First-principles data

At the PET-OMat-S (machine-learned potential) level, B2AsSb in P-4m2 (+1.5% shear, axes [100] and [001]) shows an E_strain of 1.328 meV per atom and a tangential stress of 1.684 GPa.

At the DFT-r2SCAN level, KGeSb in P63mc shows an electron effective mass m* of 0.08 m0.

According to DFT-r2SCAN, Hf2ZrS6 in Cm (+2% uniaxial strain along [100]) has an E_strain of 2.659 meV per atom and a σ (uniaxial, tension positive) of 1.900 GPa.

According to AM05, ordered Ba0.5Ca0.5Au in P4/mmm has an atomic volume of 26.6 A^3/atom.

According to PET-MAD-S 1.6 (machine-learned potential), Cd3WN4 in I-42m has a frequency of the lowest Γ-point optical mode (negative values denote imaginary frequencies) of 88.93 1/cm.

According to DFT (LDA), LaYSn2 in Amm2 has a heat of formation of -0.82 eV atom⁻¹.

At the DFT-PBEsol level, LuGaO3 in R-3c shows an atomic volume of 10.7 A^3/atom.

At the DFT (LDA) level, LaPd4Al3 in R-3m shows an atomic volume of 16.9 A^3/atom.

According to DFT-PBEsol, ordered BeS0.2Te0.8 in Imm2 has a heat of formation of -0.46 eV atom⁻¹.

According to DFT-HSE06, B2NAs in P-4m2 (at a pressure of 2.5 GPa) has a calculated minimum direct band gap of 0.892 eV.

According to PET-OMat-S (machine-learned potential), MnIr2Al3 in P4/mmm has a Voigt–Reuss–Hill shear modulus of 101.1 GPa, a Hill-averaged Young's modulus of 252.0 GPa, an elastic stiffness coefficient c11 of 327.8 GPa, an elastic stiffness coefficient c12 of 127.9 GPa, an elastic stiffness coefficient c13 of 114.0 GPa and an elastic stiffness coefficient c33 of 188.1 GPa.

According to MACE-MPA-0 (machine-learned potential), ScZn2SbO6 in R3 (remark: without LO-TO splitting) has a top zone-centre optical mode of 691 1/cm.

According to PET-MAD-S 1.6 (machine-learned potential), Cs4ZnSb2 in R-3m has a frequency of the lowest Γ-point optical mode (negative values denote imaginary frequencies) of 27.03 1/cm.

According to PBE0, FrCsKLaI6 in F-43m has an atomic volume of 55.3 A^3/atom.

At the vdW-DF3-opt2 level, CaHOF in R3m (remark: without LO-TO splitting) shows a top zone-centre optical mode of 3486 1/cm.

According to DFT-r2SCAN, SnGe2SiO8 in C2/m has an electron effective mass m* of 0.29 m0.